crystal & symmetry & method & remark & result \\
\hline
AlCu$_{2}$InO$_{4}$ & R$\bar{3}$m, No. 166 & PET-OMat-S+D3(BJ) (machine-learned potential) & without LO-TO splitting & highest Γ-point phonon frequency 738 1/cm \\
hcp Ag & - & PET-MAD-S 1.6 (machine-learned potential) & without LO-TO splitting & highest Γ-point phonon frequency 160 1/cm \\
CuNiRu & P3m1, No. 156 & PBEsol & - & resistivity ρ at 300 K 13.3 μΩ·cm \\
MoSi$_{2}$Zr & R$\bar{3}$m, No. 166 & PBE & doubtful: it includes the strain energy of another functional's geometry & formation energy per atom -0.27 eV atom⁻¹ \\